Computed values

| crystal | space group | system | theory | remark | heat of formation [eV per atom] |
|---|---|---|---|---|---|
| ZrTiSi2 | Pmn21 | - | DFT (PBE) | - | -0.84 |
| Cd2AsI | No. 187 | - | PET-OMat-S (machine-learned potential) | - | -0.17 |
| Li2SbNbO6 | R-3 | - | PW91 | doubtful: it includes the strain energy of another functional's geometry | -2.10 |
| Pb2BiTaO6 | No. 25 | - | rev-vdW-DF2 | - | -1.85 |
| RhCo7 | Fmmm | - | PET-OMat-S (machine-learned potential) | - | 0.03 |
| W2SSe2Te | No. 156 | P3m1 site ordering, fraction of unlike pairs = 10% | PET-MAD-S 1.6+D3(BJ) (machine-learned potential) | - | -0.55 |
| SrCuP | P63/mmc | - | DFT (PBEsol) | - | -0.86 |
| Cd4SSeTe2 | No. 6 | - | r2SCAN meta-GGA | doubtful: it includes the strain energy of another functional's geometry | -0.63 |